monoclinic Li$_{2}$VO$_{3}$(OH) (No. 4) by r2SCAN+rVV10 → bulk modulus B$_{0}$ 57 GPa
orthorhombic Ca$_{3}$Mg$_{21}$Ti$_{4}$O$_{32}$ (No. 65) by HSE06 → ΔH$_{f}$ -2.86 eV/atom
tetragonal yttrium oxyselenide (Y$_{2}$O$_{2}$Se) (No. 139) by r2SCAN+rVV10 → bulk modulus B$_{0}$ 93 GPa
Co2BeSi (Fm-3m) by r²SCAN → mean specific surface energy of the Wulff polyhedron 2.52 J/m², flatness of the minimum-surface-energy crystal shape 1, particle elongation (Gibbs–Wulff construction) 1, Wulff shape sphericity Ψ 0.93, nanoparticle formation energy (size 5 nm) -0.305 eV/atom
triclinic BaPt$_{2}$O$_{4}$ (No. 2) by r²SCAN → calculated density 9.72 g/cc, formation energy ΔE$_{cp}$ relative to the most competing phases -36 meV atom⁻¹, cohesion energy 4.96 eV/atom, D(E$_{F}$) 0.30 per eV per atom
rhombohedral Ca$_{3}$Ge$_{2}$ (0001) surface (No. 148) by r²SCAN → VBM depth below vacuum 2.67 eV
monoclinic LuGaZrSn$_{4}$O$_{13}$ (20$\bar{1}$) surface (No. 12) by r²SCAN (remark: may be polar) → specific surface energy 1.34 J/m²
NiHg4 (Im-3m) by r2SCAN+rVV10 → bulk modulus B$_{0}$ 76 GPa